Simulation summary

We ran r2SCAN on the 13 O atoms (those within 4 Å of the defect) at an O vacancy holding one H (charge -1; as H on metal; the missing O was bonded to 2 In, 1 Ga and 1 Zn; nearest metals Zn at 1.8 Å, In at 1.8 Å, Ga at 1.9 Å, In at 2.7 Å and Ga at 3.3 Å) in a-InGaZnO$_{4}$ (cooling rate 270 K/ps) (remark: not checked against measurements; a learned potential made the glass; it may ionize in a larger cell; metals trap two of the electrons, and in HSE06 such forms are almost never as stable as charge +1; includes a lasting rearrangement of the glass; without the cell's charged background, about 0.2 eV higher per unit of positive charge) and found that its mean O 1s binding energy shift in the initial-state approximation, relative to the same atoms without the defect is -0.09 eV.